Simulation summary

otherwise clean Si(001)-(2×1) surface, reaction PH* → P* + H* (decomposition of an adsorbed fragment; the group's H moves to a surface Si atom that is bonded to its site) bridging neighbouring atoms of two dimers in one row (Si and Si), 2.36 nm² cell by r2SCAN+rVV10 (remark: other bonds change too; the surface rearranged as it relaxed) -> transition-state interatomic distance of the H–Si bond made in the reaction 1.72 Å, TS bond length of the P–H bond that is cleaved 2.03 Å, νi(TS), lower bound 841 cm⁻¹